Simulation summary

Ir1 Pt7 (No. 225), H<sub>i</sub><sup>0</sup>, 32-atom host supercell, Ir-rich regime | r2SCAN+SOC (remark: doubtful: it includes the strain energy of another functional's geometry) | formation energy E<sub>f</sub>: 0.68 eV
Mo2SSeTe2, neutral Te vacancy (site 2 of 2) in a sheet, 36-atom cell, from the pure elements | DFT (LDA) (remark: doubtful: it includes the strain energy of another functional's geometry) | formation energy E<sub>f</sub>: 2.35 eV